First-principles data

With rev-vdW-DF2 on r2SCAN+rVV10 geometries, we obtain for single Sb atom on a pristine 2D GaSe sheet, one monolayer thick and freestanding (remark: the same calculation in r2SCAN+rVV10 missed its lab check) a binding energy at the most stable site, relative to the free atom (positive = bound) of 0.25 eV and a penetration transition-state energy vs. free atom of 0.54 eV. Calculations on L21 AlVNi2 with TASK (remark: not checked against measurements; the lattice has imaginary phonons at 295 K in one or more functionals) yield a ρ₀λ figure of merit in the constant-mean-free-path approximation of 11.2 ×10⁻¹⁶ Ω m². With DFT (r2SCAN), we obtain for GaN (space group P63mc) doped with 1.2×10²¹ cm⁻³ Si (2.78% of the N sublattice) (periodic array of neutral dopants, at the undoped r2SCAN lattice, no spin-orbit coupling) (remark: not checked against measurements; the valence band edge is ill-defined) a computed mean energy of the lowest minority-spin impurity band in the gap (above the valence band edge) of 0.77 eV, a computed bottom of the lowest minority-spin impurity band in the gap (above the valence band edge) of 0.57 eV, a computed top of the lowest minority-spin impurity band in the gap (above the valence band edge) of 1.41 eV, an occupancy of the lowest minority-spin impurity band in the band gap of 94 %, a share on Si of the lowest minority-spin impurity band in the gap of 22 % and a percentage of the lowest-energy minority-spin dopant-induced gap band residing on atoms next to silicon of 29 %. Calculations on coherently strained Os on Ir(110) with DFT (PBEsol) (remark: the same calculation in r2SCAN+rVV10 missed its lab check on wetting) yield a differential formation energy per atom of monolayer 1, unstrained bulk metal reference (wetting if negative) of 0.44 eV, an energy cost per atom of growing monolayer 2 from strain-free bulk metal of 0.05 eV, an energy cost per atom of growing monolayer 3 from strain-free bulk metal of 0.14 eV, a change in surface free energy from the first ML at 0 K, with the metal chemical potential set to the bulk metal of 0.68 J/m^2, an average energy per atom to desorb the whole first monolayer as free atoms of 9.02 eV and an energy per atom to bury the first monolayer beneath the top substrate layer of -0.41 eV. With ωB97X-D3(BJ), we obtain for gaseous Ru(PhEt)(C4H6) (name: (butadiene)(ethylbenzene)ruthenium) a Hirshfeld charge on Ru of 0.32 e, a Hirshfeld charge on the ethylbenzene ligand of -0.01 e and a Hirshfeld charge on the butadiene ligand of -0.32 e. Calculations on the gas-phase dissociative electron attachment e⁻ + SnMe2(NH2) → SnMe(NH2) + CH3⁻ with B2GP-PLYP-D3(BJ)//ωB97X-D3(BJ) (remark: not checked against measurements) yield an Eth (thermochemical, 0 K) of 1.18 eV. With HSE06 ΔSCF on r2SCAN+rVV10 geometries, we obtain for an Al atom (in CH3AlCl; bonded to C and Cl, and to 2 O of the surface) of reacted AlMe2Cl (split into CH3AlCl (on O) and CH3 (on O)) on bare, unpassivated amorphous InGaZnO4 (coverage 0.86 per nm²) (remark: its lab check passed, but had no case like this; one small patch, and a learned potential made the glass; its calibration, in a metal, may not carry over; other products may be lower) an Al 2p3/2 core ionization energy (relative to the vacuum level of the surface with no adsorbate, calibrated using one experimental peak) of 79.77 eV. Calculations on t-phase Hf0.5Zr0.5O2 (P42/nmc) with 12.5% Gd (cation-site basis) and 3.12% compensating O vacancies (O-site basis) (clamped to the polar phase's (001) plane at -2% biaxial strain, in its own lowest orientation, one quasi-random Hf14Zr14Gd4O62 cell) with r2SCAN+rVV10 (remark: the tetragonal cell is distorted, and is tetragonal only on average; nearer to cubic than to tetragonal) yield a volume/cation of 33.42 Å^3 and an average in-plane normal stress, (σ1 + σ2)/2, tension positive of -5.2 GPa.